Calculated properties

[MACE-MPA-0 (machine-learned potential)] MgSr2BaP2O (space group I4mm): formation energy = -1.31 eV per atom
[r2SCAN] W2TaSiGe (space group Pmc21): formation energy = 0.03 eV per atom